With r2SCAN meta-GGA, we obtain for MnCo<sub>2</sub>InN (space group P4/mmm) (remark: doubtful) a formation energy of -0.14 eV/atom. Calculations on TaNb<sub>2</sub>Si<sub>6</sub> (space group I2<sub>1</sub>2<sub>1</sub>2<sub>1</sub>) (I212121 order with 33% unlike pairs) with DFT (PBEsol) yield a formation energy of -0.64 eV/atom. Calculations on Ga<sub>2</sub>Al<sub>3</sub>B<sub>3</sub>As<sub>8</sub> (space group P-6m2) with r2SCAN+D3(BJ) yield a formation energy of 0.36 eV/atom. Calculations on BaBiS3 (space group Pm-3m) with WC yield a formation energy of -0.81 eV/atom.